## AuAl (No. 193), (0001) slab, 4.8 Å film
optB88-vdW results
remark: doubtful
workfunction: 4.80 eV

## Zr3Nb3Au2 (R32)
DFT (LDA) results
density of electronic states g(E) within roughly 0.4 eV on either side of the Fermi level: 0.807 states/eV per atom

## HfZrCN (No. 156), (11-20) slab, 8.0 Å film
hybrid DFT (HSE06) results
computed VBM–CBM gap: 0.00 eV

## Mg4IrPdIn2 (No. 187), neutral V_Mg defect (next to 3 In, 1 Ir, 4 Mg and 3 Pd), 32-atom cell, from the pure elements
SG4 results
remark: doubtful: it includes the strain energy of another functional's geometry
E_f: 0.96 eV

## Co2Pt2Cu5 (No. 44)
mBEEF results
magnetization M: 0.48 μB per atom

## CoNi13Ge2 (P-6m2)
PBEsol+DMFT results
largest screened d-shell local moment in the paramagnetic phase: 1.222 μB
maximum equal-time d-shell moment: 1.735 μB

## CsCl-type YZn
DFT-PBEsol results
density of electronic states g(E) within roughly 0.4 eV on either side of the Fermi level: 0.914 states/eV per atom

## ZrTiFe2 (P4/mmm), (110) surface, 6.4 Å film
PBEsol+DMFT results
largest screened d-shell local moment in the paramagnetic phase: 0.787 μB
maximum equal-time d-shell moment: 1.939 μB
effective mass enhancement: 1.741

## CaNbBi2O8 (No. 65)
hybrid DFT (HSE06) results
remark: doubtful: it includes the strain energy of another functional's geometry
heat of formation: -1.72 eV per atom

## Co2Ni (I41/amd), (101) surface, 10.3 Å film
EAM (force field) results
surface energy σ: 2.16 J m⁻²

## Ca2Bi3 (No. 12), (110) slab, 12.0 Å film
SCAN+rVV10 results
density of electronic states g(E) within roughly 0.2 eV on either side of the Fermi level: 0.499 states/eV per atom

## CsKRb2Ca4As4 (I4mm)
AM05 results
remark: doubtful: it includes the strain energy of another functional's geometry
energy of mixing ΔE_mix (reference states: CsRbCa2As2 and KRbCa2As2, both in space group P4mm): 1.037 meV per atom

## TiMnS4 (No. 10), atomically thin sheet, 2 layers
r2SCAN+rVV10 results
remark: doubtful: the gap is so narrow that the bands may be crossed or inverted
computed VBM–CBM gap: 0.02 eV

## Zr5Ru4Cu (P4/mmm), (110) surface, 6.8 Å film
DFT (r2SCAN) results
surface energy σ: 2.10 J m⁻²

## NiHfAs2, thin film exposing the (001) face, about 13 Å thick (on the ordered crystal's own axes)
hybrid DFT (HSE06) results
computed VBM–CBM gap: 0.00 eV

## Ga3Al3As2Sb4 (No. 25), neutral V_Al defect (next to 2 As and 2 Sb), 24-atom cell, from the pure elements
DFT (r2SCAN) results
remark: doubtful
E_f: 2.93 eV

## Th2NAsO (P3m1), neutral Th vacancy (next to 3 N and 1 O), 30-atom cell
DFT (r2SCAN) results
total magnetization of the cell: 0.012 μB
maximum site-projected spin moment: 0.002 μB

## InSbSe3 (Cmc21)
r2SCAN+D3(BJ) results
hole effective mass mh* harmonically averaged over directions: 0.440 m₀

## MoWPt4 (P6/mmm)
DFT (r2SCAN) results
density of electronic states g(E) within roughly 0.4 eV on either side of the Fermi level: 0.732 states/eV per atom
energy of mixing ΔE_mix (reference states: MoPt2 and WPt2, both in space group P6/mmm): -2.044 meV per atom

## Ta2WCN2 (No. 1), O_N defect (site 2 of 2), 1 in 12
mBEEF results
density of electronic states g(E) within roughly 0.4 eV on either side of the Fermi level: 0.199 states/eV per atom

## PdZrWSe6 (Cm)
rVV10 results
heat of formation: -0.58 eV per atom

## Ba6Pt2Au (No. 162), (10-10) slab, 13.7 Å film
hybrid DFT (HSE06) results
computed VBM–CBM gap: 0.00 eV

## Zn3AsBr2I (No. 6), neutral V_Zn defect (next to 1 As, 1 Br and 2 I), 28-atom cell, from the pure elements
DFT (r2SCAN) results
E_f: 1.99 eV

## CoOsF6 (No. 148), (11-20) slab, 13.0 Å film
HISS results
maximum site-projected spin moment: 2.745 μB